First-principles data

InCr5S8 (space group C2/m) was studied in r²SCAN, where its magnetic moment per atom equals 1.07 μB/atom.
Within r²SCAN, cubic Cs2KYBr6 (space group No. 225) (+3.6% biaxial strain parallel to (001), zero out-of-plane strain) (remark: doubtful: the result may have an error that comes from the set-up or the analysis) is found to have an electron effective mass of 0.88 mₑ.
cubic CSe2 (carbon diselenide) (space group No. 205) (under 2 GPa) was studied in rVV10, where its hole effective mass (harmonic mean over directions) equals 0.801 mₑ.
Within vdW-DF3-opt1, RbRhS2 (space group R3m) is found to have a calculated smallest valence-to-conduction band gap at the same k-point of 1.140 eV.
Within MACE-MPA-0 (machine-learned potential), Ir2CoAl4 (space group P4/mmm) is found to have a C44 of 92.77 GPa, a Poisson's ratio (Voigt–Reuss–Hill average) of 0.298, a longitudinal sound speed in the polycrystalline material of 5.611 km s⁻¹, a polycrystalline transverse sound velocity of 3.008 km s⁻¹ and a ΘD (elastic) of 409.4 K.
tetragonal Pb2ZnF6 (space group No. 139) was studied in HSE06, where its calculated Eg equals 5.36 eV.
Within PBEsol, rhombohedral CsIrS2 (space group No. 160) is found to have a ΘD (elastic) of 282.0 K.
Within PET-OMat-S (machine-learned potential), CSi5 (space group R32) is found to have a G_Hill of 63.76 GPa, a VRH Young's modulus of 158.8 GPa, a C11 of 200.5 GPa, a C12 of 70.92 GPa, a C13 of 39.02 GPa and a C33 of 234.2 GPa.
tetragonal FeCo2Ga3 (space group No. 123) (+3% biaxial strain parallel to (001), zero out-of-plane strain) was studied in PBEsol, where its magnetic moment per atom equals 0.03 μB/atom.
Within r²SCAN, orthorhombic Li3NbS2Se2 (space group No. 35) (biaxial ε∥ = -0.8%, (100) plane) is found to have a strain-induced change in total energy of 0.404 meV per atom and a ⟨σ∥⟩ (tension positive) of -0.217 GPa.
Within HSE06, MgAg2TiSe4 (space group I-4) is found to have a C13 of 42.69 GPa, a C33 of 57.12 GPa, a C44 of 14.14 GPa, a Poisson's ratio (Voigt–Reuss–Hill average) of 0.388, a longitudinal sound speed in the polycrystalline material of 3.659 km s⁻¹ and a polycrystalline transverse sound velocity of 1.567 km s⁻¹.
Within PET-OMAD-S (machine-learned potential), tetragonal V4Mo3 (space group No. 139) is found to have an atomic volume of 13.9 Å³/atom.
Within r²SCAN, Ti3MoCo4 (space group R-3m) is found to have an atomic volume of 13.4 Å³/atom.
Within r²SCAN, MgMoF6 (space group P-31c) (+1.6% biaxial strain in the (0001) plane) is found to have a largest on-site spin moment of 1.290 Bohr magnetons, a strain-induced change in total energy of 1.126 meV per atom and a ⟨σ∥⟩ (tension positive) of 0.865 GPa.
Within PET-OMat-S (machine-learned potential), Ir3PtPd3Al (space group C2/c) is found to have a frequency of the lowest Γ-point optical mode (negative values denote imaginary frequencies) of 62.29 cm-1.
Within r²SCAN, tetragonal CoCuAl2 (space group No. 139) (uniaxial strain ε = +2% along [110]) is found to have a density of states N(E) averaged over approximately EF ± 0.2 eV of 0.469 states/eV per atom, a strain-induced change in total energy of 1.857 meV per atom and a σ_uniaxial (tensile > 0) of 2.238 GPa.
Within LDA, trigonal TaPtSSe3 (space group No. 156) is found to have a formation energy per atom of -0.64 eV/atom.
monoclinic Ba2LaTaO6 (space group No. 14) ([001], [010] shear strain component = +2.25%) was studied in r²SCAN, where its hole effective mass (harmonic mean over directions) equals 1.974 mₑ, its strain-induced change in total energy equals 0.800 meV per atom and its shearing stress equals 0.754 GPa.
trigonal Sr3MgFe2O9 (space group No. 164) (-4.5% biaxial strain parallel to (0001), zero out-of-plane strain) was studied in HSE06, where its calculated smallest valence-to-conduction band gap at the same k-point equals 2.150 eV and its largest on-site spin moment equals 2.627 Bohr magnetons.
Within LAK, Pb2AuCuS2F2 (space group P-4m2) is found to have a hole effective mass (harmonic mean over directions) of 0.979 mₑ.
Within r2SCAN+D3(BJ), rhombohedral V4TiC5 (space group No. 166) (biaxial ε∥ = +2%, (0001) plane) is found to have an atomic volume of 9.3 Å³/atom.
Within HSE06, rhombohedral MgAl2PbO6 (space group No. 146) is found to have a calculated smallest valence-to-conduction band gap at the same k-point of 3.131 eV and a hole effective mass (harmonic mean over directions) of 2.742 mₑ.
orthorhombic C5H10CdN4O4S2 (space group No. 19) (under 4 GPa) was studied in rVV10 (remark: without LO-TO splitting), where its highest-frequency Γ mode without LO–TO splitting equals 3443 cm-1.
Sc3Ti3FeBiSb (space group P-6) was studied in MVS, where its magnetic moment per atom equals 0.33 μB/atom.
Within PBEsol+DMFT, cubic NbFe4Co (space group No. 216) is found to have a largest screened d-shell local moment in the paramagnetic phase of 0.985 Bohr magnetons, a largest unscreened (instantaneous) d-shell local moment of 1.990 Bohr magnetons and a mass enhancement m*/m of 2.479.
orthorhombic ordered Hg0.5Mg0.5Se (space group No. 59) was studied in LDA (remark: doubtful), where its n(589 nm) equals 3.124 and its extinction coefficient k at 589 nm equals 1.841.
cubic ZrRuCo4 (space group No. 216) was studied in SevenNet-0 (machine-learned potential), where its G_Hill equals 53.25 GPa, its VRH Young's modulus equals 145.6 GPa, its C11 equals 243.7 GPa, its C12 equals 151.8 GPa, its C44 equals 58.75 GPa and its Poisson's ratio (Voigt–Reuss–Hill average) equals 0.367.
Sc2V2SiGe (space group I4mm) was studied in r²SCAN, where its atomic volume equals 16.8 Å³/atom.
Within PBEsol, Y3Cu4Ge4 (space group Immm) (+3% uniaxial strain along [001], other dimensions held) is found to have a strain-induced change in total energy of 9.905 meV per atom and a σ_uniaxial (tensile > 0) of 5.902 GPa.
Within r2SCAN+SOC, monoclinic Ti2InTe4 (space group No. 10) (remark: doubtful) is found to have a density of states N(E) averaged over approximately EF ± 0.2 eV of 0.677 states/eV per atom.
Within rev-vdW-DF2, trigonal Zr2TiMoS8 (space group No. 164) is found to have a formation energy per atom of -1.35 eV/atom.
Within rVV10, triclinic C9H7P3 (space group No. 2) (biaxial ε∥ = -1%, (001) plane) is found to have a calculated Eg of 1.02 eV.